DFT results

At the SCAN+rVV10 level, a vanadium atom occupying a titanium lattice site in ε-dititanium nitride (25% V doping) (remark: doubtful: the average over energy may be far from the value at the Fermi level itself, and can even change the other way) shows a DOS within ~0.4 eV of E$_F$ of 0.551 states/eV per atom. According to PBEsol, the (101) surface of NbRh in P4/mmm (11.4 Å film) (remark: doubtful: the cells may differ in a second way, such as a distortion that only some of them made, so their differences needn't come from the stated change) has an E$_{vac}$ − E$_F$ of 4.4 eV. At the HSE06 level, YGa2AlN4 in Pmm2 shows a lattice parameter a of 3.292 Å, a lattice parameter b of 6.840 Å and a c of 4.443 Å. According to r2SCAN, the (100) facet of MoW in P4/nmm, #129 (4.4 Å thick film) has a ⟨d$_{NN}$⟩ of 2.573 Å, a slab thickness between the outermost nuclei of 2.049 Å and a separation of the closest pair of atoms of 2.568 Å. At the PBE0 level, TiCsSe$_2$ in C2/c, #15 shows a bulk modulus K of 13 GPa. According to r2SCAN+D3(BJ), a freestanding sheet of BiTe$_2$ in C2/m, #12 (layer count 1) has an electron affinity of 4.1 eV. According to v2-sregTM, the (010) facet of CuP$_4$ in P2$_1$/c, #14 (4.8 Å thick film) has a DOS within ~0.2 eV of E$_F$ of 0.432 states/eV per atom. At the HSE06 level, a cadmium atom occupying a magnesium lattice site in AgLaMgCa in P4mm, #99 (substituted fraction x = 1/8) shows a substitution energy of -0.5 eV.